ωB97M-V//r2SCAN+rVV10 with a CCSD(T) cluster correction predicts that the etch step (*Si)SiF3 + H2O(g) → *SiH + SiF3(OH)(g) (H2O breaking the last Si-Si back bond; once the site has reacted with 2 HF) on Si(100)-(2×1), with one H on each dimer atom (1.18 nm² cell) (remark: not checked against measurements) has an adsorption energy before reaction (negative if bound) of -0.27 eV, a reaction energy (from the separated reactants to the separated products) of -1.17 eV, a reaction energy (from the separated reactants to the adsorbed products, before desorption) of -1.54 eV and a desorption energy of the gaseous product of 0.36 eV.

RPBE//r2SCAN+rVV10 gives the etch step (*O)2SiF2 + FNO(g) → (*O)SiF3 + *ONO (FNO breaking the Si-O back bond) on geminal-silanol-terminated α-quartz SiO2(0001) (9.7 OH nm⁻²) (lateral cell size: 1.44 nm²) (remark: not checked against measurements) an adsorption energy before reaction (negative if bound) of -0.04 eV, a reaction energy (from the separated reactants to the product) of 1.26 eV and a reaction energy (from the separated reactants to the product, at the best site found) of 1.27 eV.

ωB97M-V//r2SCAN+rVV10 predicts that the reaction Si3H8(g) + H* → Si2H5* + SiH4(g) (exchange with a surface group; the molecule's Si atom gives one of its own H atoms to the leaving group, and takes the surface's) at a surface Ge atom on H-covered Ge(111) (1.25 nm² cell) (remark: not checked against measurements) has an adsorption energy before reaction (negative if bound) of -0.40 eV, a reaction energy (from the separated reactants to the separated products) of -0.58 eV, a reaction energy (from the separated reactants to the adsorbed products, before desorption) of -0.80 eV and a desorption energy of the gaseous product of 0.22 eV.

ωB97M-V//r2SCAN+rVV10 with a CCSD(T) cluster correction predicts that the reaction CH4(g) + H* → CH3* + H2(g) (exchange with a surface group; the two bonds swap partners) at a surface Si atom at a step's edge on H-terminated 4H-SiC(000-1) with bilayer steps (2.62 nm² simulation cell) (remark: not checked against measurements) has an adsorption energy before reaction (negative if bound) of -0.18 eV, a reaction energy (from the separated reactants to the separated products) of 0.36 eV, a reaction energy (from the separated reactants to the adsorbed products, before desorption) of 0.30 eV and a desorption energy of the gaseous product of 0.06 eV.

HSE06-D3(BJ)//r2SCAN+rVV10 gives the etch step (*Ge)2(*SiH)GeH + H2O(g) → (*Ge)2(*SiH)Ge(OH) + H2(g) (H2O replacing H) on Si0.5Ge0.5(100)-(2×1) with one H per dimer atom (in-plane supercell area: 1.22 nm2) (remark: not checked against measurements; one random arrangement of the alloy) an adsorption energy before reaction (negative if bound) of -0.24 eV, a reaction energy (from the separated reactants to the separated products) of 0.13 eV, a reaction energy (from the separated reactants to the adsorbed products, before desorption) of 0.03 eV and a desorption energy of the gaseous product of 0.10 eV.

r2SCAN+rVV10 predicts that the ligand transfer O* + SO2Cl2 → O-SO2Cl* + Cl*, which hands Cl to a top Al atom (originally bonded to 3 O) on bare (0001) surface of α-Al2O3 (in-plane supercell area: 1.37 nm2) (remark: not checked against measurements) has an adsorption energy before reaction (negative if bound) of -1.14 eV and a reaction energy (from the separated reactants to the product) of -2.67 eV.

HSE06-D3(BJ)//r2SCAN+rVV10 predicts that the reaction O-Hf(NEtMe)3* + O3 → O-Hf(NEtMe)2(NMeCHMe-OOOH)* (oxidant's insertion; following O-H* + Hf(NEtMe)4 → O-Hf(NEtMe)3* + HNEtMe; the grafted Hf is bonded to two O of the surface) on hydroxylated m-HfO2(-111) (2.3 terminal OH nm⁻², 2.3 bridging OH nm⁻²) (1.31 nm² simulation cell) (remark: not checked against measurements; an electron probably moves on adsorption; its electronic state is in doubt; other bonds change too; the surface has already gained unpaired spins) has an adsorption energy before reaction (negative if bound) of -1.33 eV.

HSE06-D3(BJ)//r2SCAN+rVV10 gives the reaction NH2* + aniline → NHPh* + NH3 (surface group's replacement) on β-Si3N4(10-10) with 4.5 NH2 and 4.5 NH per nm² (1.32 nm² cell) (remark: not checked against measurements) an adsorption energy before reaction (negative if bound) of -0.96 eV, a reaction energy (from the separated reactants to the separated products) of -0.14 eV, a reaction energy (from the separated reactants to the separated products, at the best site found) of -0.43 eV, a reaction energy (from the separated reactants to the adsorbed products, before desorption) of -0.52 eV and a desorption energy of the gaseous product of 0.38 eV.